Computed values

C on Si's site with added H near the interface of nitrided SiO2 on 4H-SiC(11-20), site 0.9 Å into 4H-SiC from slab interface 1 / HSE06 hybrid DFT (remark: one site in one model; the passivant doesn't stay bonded at the defect; not checked against measurements) / binding energy (positive if bound) relative to interstitial H 6.8 Å into the 4H-SiC (Fermi level at the VBM of 4H-SiC): 3.22 eV / binding energy (positive if bound) relative to interstitial H 6.8 Å into the 4H-SiC (Fermi level at mid-gap of 4H-SiC): 3.24 eV